Calculated properties

Within rev-vdW-DF2, SiH₃SiH₂* dissociation to SiH₃* and SiH₂* on Si-precovered, Si-terminated Mo₃Si(110) (14.8 added atoms/nm²) (1.35 nm² cell) (remark: the layer has a lower arrangement that the search missed) is found to have a Si···Si distance in the TS, breaking bond of 2.66 Å, a magnitude of the imaginary frequency at the transition state in the rigid-slab approximation of 148 cm^-1, a Bader charge on the adsorbate in the transition state (net) of 0.03 e and a ZPE correction to the forward barrier of -0.04 eV.

Within rev-vdW-DF2, the reaction Si2Cl6* → 2 SiCl3* on Si-terminated tetragonal MoSi2(112) precovered with 3.2 N(CH3)2 per nm² (1.24 nm² cell) (remark: DFT didn't follow the whole path; further bonds break past the saddle) is found to have a Si···Si distance in the TS, breaking bond of 3.07 Å, a magnitude of the imaginary frequency at the transition state in the rigid-slab approximation of 70 cm^-1, a Bader charge on the adsorbate in the transition state (net) of -1.07 e and a ZPE correction to the forward barrier of -0.04 eV.